Calculated properties

When the hexagonal BaTiBi$_3$(10$\bar{1}$0) surface (space group P6$_3$/mmc) (film 13.0 angstroms in thickness) is calculated with PET-OMAD-S (machine-learned potential), the surface formation energy is 0.25 J/m^2. We ran MACE-MPA-0 (machine-learned potential) on the tetragonal BaAg$_3$In(100) surface (space group I4mm) (film 7.5 angstroms in thickness) and found that its surface formation energy is 0.53 J/m^2. When the (11-20) surface of SrHfSb2 (space group R-3m) (4.2 Å film) is calculated with r2SCAN, the surface formation energy is 0.62 J/m^2. We ran PET-OMat-S (machine-learned potential) on the (001) surface of ZnSn4 (space group Ccce) (9.8 Å film) and found that its surface formation energy is 0.34 J/m^2.